At the HSE06 level, ordered Mg0.5Hg0.5O (space group R-3m, no. 166) (at 8 GPa) (remark: doubtful: two programs disagree under PBEsol) shows a smallest first-neighbour distance of mercury of 1.964 Å and a distance from mercury to the furthest atom in its first coordination sphere of 1.964 Å. According to r2SCAN, MgZnHgO3 (space group P2/m, no. 10) (+2% uniaxial strain along [001], other dimensions held) (remark: doubtful: two programs disagree under PBEsol) has a smallest first-neighbour distance of mercury of 2.002 Å and a distance from mercury to the furthest atom in its first coordination sphere of 2.002 Å.